First-principles data

1. KTaO3 [Pm-3m]: PBEsol maximum zone-centre phonon frequency ω_max of the modelled cell 919.2 cm⁻¹
2. WGe [P213]: MACE-MPA-0 (machine-learned potential) maximum zone-centre phonon frequency ω_max of the modelled cell 244.0 cm⁻¹
3. CdO [Fm-3m]: PBEsol+U maximum zone-centre phonon frequency ω_max of the modelled cell 435.7 cm⁻¹
4. SrAl3Ga [Cccm]: PET-OMat-S (machine-learned potential) maximum zone-centre phonon frequency ω_max of the modelled cell 354.0 cm⁻¹, ΔE relative to the I-4m2 configuration -2.987 meV atom⁻¹
5. MnSe [I-4m2], +2% biaxial strain in the (110) plane: MACE-MPA-0 (machine-learned potential) (remark: doubtful) maximum zone-centre phonon frequency ω_max of the modelled cell 181.5 cm⁻¹, strain energy 2.763 meV atom⁻¹, average in-plane normal stress (+ tensile, − compressive) 0.830 GPa
6. rhombohedral iron trifluoride, +3% biaxial strain in (0001), no Poisson relaxation: PET-OMat-S (machine-learned potential) (remark: doubtful: the cell's symmetry or starting geometry may have kept it from a lower structure) maximum zone-centre phonon frequency ω_max of the modelled cell 665.6 cm⁻¹, strain energy 12.26 meV atom⁻¹, average in-plane normal stress (+ tensile, − compressive) -2.669 GPa
7. FeSbO4 (iron(III) antimonate) [Cmmm], uniaxial [010] strain of +1.2%: r²SCAN maximum zone-centre phonon frequency ω_max of the modelled cell 744.8 cm⁻¹, maximum spin magnetic moment on a single atom 3.939 μB, strain energy 1.212 meV atom⁻¹, uniaxial stress (+ tensile, − compressive) 2.869 GPa
8. SrMnF4 [I4/mcm]: CHGNet 0.3.0 (machine-learned potential) maximum zone-centre phonon frequency ω_max of the modelled cell 437.4 cm⁻¹
9. Sc2O3 (scandia) [C2/m]: r²SCAN maximum zone-centre phonon frequency ω_max of the modelled cell 676.9 cm⁻¹
10. BaSrHfSnO6 [P42/m]: PBE maximum zone-centre phonon frequency ω_max of the modelled cell 760.1 cm⁻¹, ΔE relative to the I-4 configuration 0.955 meV atom⁻¹
11. Fe (iron) [I4/mmm], uniaxial [001] strain of +2.4%: EAM (force field) maximum zone-centre phonon frequency ω_max of the modelled cell 249.6 cm⁻¹
12. Li2NbSe2 [Fmm2]: SevenNet-0 (machine-learned potential) maximum zone-centre phonon frequency ω_max of the modelled cell 390.5 cm⁻¹, total energy with respect to the P-4m2 configuration with 67% unlike-atom pairs -115.0 meV atom⁻¹
13. VCuI2F [P2/m]: PET-OMat-S (machine-learned potential) maximum zone-centre phonon frequency ω_max of the modelled cell 344.0 cm⁻¹
14. LiPbTiH6 [P4/nmm]: PET-OMat-S (machine-learned potential) maximum zone-centre phonon frequency ω_max of the modelled cell 1797 cm⁻¹, ΔE relative to the F-43m configuration 27.59 meV atom⁻¹
15. SnGe2SiO8 [Imm2]: rigid-ion Morse (force field) maximum zone-centre phonon frequency ω_max of the modelled cell 969.1 cm⁻¹, ΔE relative to the Cmmm configuration -0.285 meV atom⁻¹
16. Sr3VO4 [Pm-3m]: CHGNet 0.3.0 (machine-learned potential) maximum zone-centre phonon frequency ω_max of the modelled cell 386.6 cm⁻¹
17. ZrSiC2 [P3m1], P3m1 order with 38% unlike pairs: MACE-MPA-0 (machine-learned potential) maximum zone-centre phonon frequency ω_max of the modelled cell 713.6 cm⁻¹, ΔE relative to the P63mc configuration -107.3 meV atom⁻¹
18. TlGaSeTe [P4/mbm]: MACE-MPA-0 (machine-learned potential) maximum zone-centre phonon frequency ω_max of the modelled cell 230.4 cm⁻¹, ΔE relative to the Fmmm configuration -8.106 meV atom⁻¹
19. HgF2 (mercury(II) fluoride) [Fm-3m]: CHGNet 0.3.0 (machine-learned potential) maximum zone-centre phonon frequency ω_max of the modelled cell 259.3 cm⁻¹
20. rock-salt indium(III) nitride: BLYP maximum zone-centre phonon frequency ω_max of the modelled cell 415.1 cm⁻¹
21. Mo [I4/mmm]: PBE (remark: doubtful) maximum zone-centre phonon frequency ω_max of the modelled cell 271.9 cm⁻¹
22. BaPbRu2O6 [P4/nbm]: SevenNet-l3i5 (machine-learned potential) maximum zone-centre phonon frequency ω_max of the modelled cell 548.6 cm⁻¹, ΔE relative to the I-42m configuration 2.753 meV atom⁻¹
23. NaCuO [Cmme], fixed AgCuO cell: PBE maximum zone-centre phonon frequency ω_max of the modelled cell 673.4 cm⁻¹
24. rock-salt SnS [Fm-3m]: PBEsol maximum zone-centre phonon frequency ω_max of the modelled cell 221.1 cm⁻¹
25. ZnO (zinc(II) oxide), 2D form: PBE maximum zone-centre phonon frequency ω_max of the modelled cell 543.3 cm⁻¹
26. ordered Na0.5Li0.5Se [P-3m1]: PBEsol maximum zone-centre phonon frequency ω_max of the modelled cell 260.0 cm⁻¹, ΔE relative to the P63/mmc configuration -3.830 meV atom⁻¹
27. B2 table salt [Pm-3m]: PBE maximum zone-centre phonon frequency ω_max of the modelled cell 79.87 cm⁻¹, energy relative to the rock-salt phase 154.8 meV atom⁻¹
28. rhombohedral Bi [R-3m]: PBE maximum zone-centre phonon frequency ω_max of the modelled cell 101.0 cm⁻¹
29. SrGeTeS6 [P-31m]: PET-OMAD-S (machine-learned potential) maximum zone-centre phonon frequency ω_max of the modelled cell 349.7 cm⁻¹, ΔE relative to the P312 configuration 60.73 meV atom⁻¹
30. ordered GaTe0.5Se0.5 [P-3m1], P-3m1-ordered, unlike-pair fraction 15%: SevenNet-l3i5+D3(BJ) (machine-learned potential) maximum zone-centre phonon frequency ω_max of the modelled cell 264.4 cm⁻¹, total energy with respect to the P-6m2 configuration with 30% unlike-atom pairs -3.056 meV atom⁻¹
31. CsKWF6 [P4/nmm]: PET-MAD-S 1.6 (machine-learned potential) maximum zone-centre phonon frequency ω_max of the modelled cell 625.1 cm⁻¹, ΔE relative to the F-43m configuration -8.115 meV atom⁻¹
32. H2CoO2 [C2/m]: rVV10 maximum zone-centre phonon frequency ω_max of the modelled cell 3573 cm⁻¹, maximum spin magnetic moment on a single atom 2.491 μB